Simulation summary

- an adatom of Cl on free-standing monolayer BiOCl: HSE06 (remark: not checked against measurements) binding energy of the free neutral atom to the sheet (positive if bound) 0.21 eV
- free-standing GaSe monolayer with an In adatom: rev-vdW-DF2 (remark: a carrier spreads over the cell; not checked against measurements) binding energy of the free neutral atom to the sheet (positive if bound) 1.13 eV
- free-standing GaS monolayer with an Pd adatom: HSE06 (remark: not checked against measurements) binding energy of the free neutral atom to the sheet (positive if bound) 1.51 eV